Calculated properties

Calculations on thermal ALD of RuSi on Ru/Si-terminated CsCl-type RuSi(110) from Ru(chd)(CO)3, then SiHCl3, then H2 (doses: 10 Pa for 2 s then 100 Pa for 10 s then 100 Pa for 10 s, with 5 s purges, chd: 1,3-cyclohexadiene) with a mean-field microkinetic model on r2SCAN+rVV10//rev-vdW-DF2 (worse than guessing on published processes) (remark: this model missed its lab check; growth from the precursor alone may be false; the model has no sink for the precursor's carbon, so any that stays limits growth; some by-products' volatility is assumed; no growth of RuSi, with solid SiC favoured; that may be false, as this functional puts deposition too far uphill) yield a net number of Ru atoms deposited per unit area per cycle at 200 °C of 0.00 atoms/nm² and a net number of Si atoms deposited per unit area per cycle at 200 °C of 0.00 atoms/nm².
With DFT (r2SCAN), we obtain for a pair made of an O-site vacancy and a substitutional Sn impurity at the Si site in alpha-quartz SiO2 (P3_221) (charge 0, atom: Si with 3 O at 1.60 to 1.61 Å and 1 Sn at 2.59 Å, 1.6 Å from the defect) a ground-state Bader charge of Si of 2.69 e and a Bader charge difference Δq of Si (defective minus pristine crystal) of -0.54 e.
Calculations on a substitutional B impurity at the Si site in β-Si3N4 (total spin moment of 1 μB in the 0 charge state and 0 μB in the -1 charge state) with DD-r2SCAN yield a (0/1-) defect level above the top of the valence band of 1.41 eV and a (0/1-) defect level below the bottom of the conduction band of 5.54 eV.
With harmonic transition-state theory on RPBE//rev-vdW-DF2, we obtain for the elementary step SiCl3N(CH3)2* → N(CH3)2* + SiCl3* on Si-terminated PtSi(011) (b < a < c setting) a log10 of the reverse rate coefficient in s⁻¹ per surface site at 300 °C, for unit coverages of the reacting species of -9.0 and a reactive sticking coefficient at 300 °C (log10) of -17.8.
With harmonic transition-state theory on rev-vdW-DF2, we obtain for the reaction TaCp(NH)(CO)2* → TaCp(NH)(CO)* + CO* on N-terminated ε-TaN(10-11) (remark: this method missed its lab check on barriers) a log10(k_f/s⁻¹) at 200 °C of 8.8, a log10(k_f/s⁻¹) at 300 °C of 9.4, a log10(k_f/s⁻¹) at 400 °C of 9.9 and a log10 of the reverse rate coefficient in s⁻¹ per surface site at 300 °C, for unit coverages of the reacting species of 8.2.
With ωB97X-D3(BJ), we obtain for the gas-phase abstraction TiBr4 + CH3 → TiBr3 + CH3Br a charge on Ti in the first product from Hirshfeld population analysis of 0.40 e, a length of the newly formed C–Br bond in the second product of 1.93 Å, a C–Br Mayer bond order in the second product (new bond) of 1.00 and a Hirshfeld partial charge q(C) in the second product of -0.10 e.
Calculations on one Ir atom on a free-standing 1H-WSe2 monolayer with an Se tetravacancy, two adjacent sites vacant in both the top and bottom faces (TS for passing through the sheet) with r2SCAN+rVV10 (remark: the top is a crossing of two electronic states) yield an E_def of the sheet of 2.22 eV.
With HSE06 on r2SCAN geometries, we obtain for an O atom (bonded to 2 In, 1 Ga and 1 Zn at 1.87 to 2.50 Å) in amorphous oxide with a metal composition of In:Ga:Zn = 1:3:6 (pristine structure from quench run 4) (remark: such values missed their lab check; a learned potential made the glass) a C_Q (e²qQ/h) of ¹⁷O of -3.64 MHz.